Simulation summary

crystal	functional	work of separation [J m-2]	shortest distance across the interface [Å]	contact potential difference (CPD) [eV]
cubic RuAl (110) on a tetragonal CuAl<sub>2</sub> (211) substrate	r²SCAN+rVV10	4.03	2.41	0.613